DFT results

one HCl molecule on free-standing graphene with a six-atom hole (one ring) whose 6 rim atoms are replaced by O was studied in rev-vdW-DF2 on r2SCAN+rVV10 geometries (remark: r2SCAN+rVV10 missed its lab check on the few such cases measured), where its energy of the physisorbed state relative to the separated adsorbate and surface equals -0.269 eV. Within rev-vdW-DF2//r2SCAN+rVV10, AlMe2Cl adsorbed on amorphous Al2O3 with 7.2 OH per nm² (coverage 0.90 per nm², intact) (remark: not checked against measurements; one small patch, and a learned potential made the glass; the surface is metastable, as it has a lower form; a bond of the surface opens) is found to have an E_ads (vs. ½ [AlMe2Cl]2) of -1.30 eV. Within rev-vdW-DF2//r2SCAN+rVV10, AlMe3 adsorbed on amorphous Si3N4 with 4.3 F and 4.3 NH per nm² (coverage 0.86 per nm², intact) (remark: not checked against measurements; one small patch, and a learned potential made the glass; the surface is metastable, as it has a lower form) is found to have an adsorption energy with respect to half a free trimethylaluminum dimer of -0.48 eV. The reaction P2(g) → P2* (adsorption of a growth species) on 2×1-reconstructed clean Ge(001) (cell cross-section 2.56 nm² parallel to the surface) was studied in rev-vdW-DF2//r2SCAN+rVV10 (remark: not checked against measurements), where its adsorption energy E_ads (negative if bound) equals -2.00 eV.